Simulation summary

We ran PBE on ZnGeN₂ (space group R3m) (+1.6% biaxial strain parallel to (0001), zero out-of-plane strain) and found that its strain energy is 6.664 meV per atom and its mean biaxial stress (tension positive) is 5.295 GPa.

We ran r2SCAN on AlB₃P₄ (space group Imm2) (remark: doubtful) and found that its hole eff. mass (directional harmonic avg.) is 0.448 m₀.

When PbIn₂S₂Te₂ (space group R3m) is calculated with r²SCAN+rVV10 (remark: doubtful: it includes the strain energy of another functional's geometry), the E_f is -0.23 eV per atom.

We ran PBEsol on Fe₇Ru (space group P6̄m2) and found that its volume is 10.3 Å3/atom.

We ran WC on Be₃AlPBi₂ (space group P6̄m2) (under 4 GPa pressure) and found that its electronic density of states near the Fermi level (within about 0.2 eV) is 0.230 states/eV per atom.

We ran PET-MAD-S 1.6 (machine-learned potential) on GaAlAsSb (space group R3m) (+2% biaxial strain parallel to (101̄0), zero out-of-plane strain) (remark: without LO-TO splitting) and found that its ω_max(Γ) is 316 cm⁻¹.

We ran PET-MAD-S 1.6 (machine-learned potential) on ordered CdS₀.₈Te₀.₂ (space group R3m) and found that its modulus of rigidity (Hill average) is 15.30 GPa, its aggregate Young's modulus Y (VRH) is 41.98 GPa, its elastic stiffness coefficient c11 is 80.61 GPa, its elastic stiffness coefficient c12 is 44.08 GPa, its elastic stiffness coefficient c13 is 39.34 GPa and its elastic stiffness coefficient c33 is 84.46 GPa.

When MgZn₄S₃Se₂ (space group R3m) ((0001)-plane biaxial strain: -2.4%) is calculated with vdW-DF-cx, the average electron effective mass is 0.15 m₀.

We ran PET-MAD-S 1.6 (machine-learned potential) on InAlAsSb (space group Pmm2) and found that its E_f is -0.33 eV per atom.

We ran GFN1-xTB (tight binding) on Nb₃WSe₈ (space group Imm2) (remark: doubtful: this method may have relaxed the cell to another structure than the given one; without LO-TO splitting) and found that its ω_max(Γ) is 263 cm⁻¹.

When Sr₂ScNbO₆ (space group I4/m) (uniaxial [100] strain of +3%) is calculated with r2SCAN (remark: doubtful: the result may have an error that comes from the set-up or the analysis), the average electron effective mass is 0.77 m₀.

When ordered Sc₀.₈In₀.₂N (space group C2/m) is calculated with PBEsol0, the calculated direct band gap is 3.007 eV.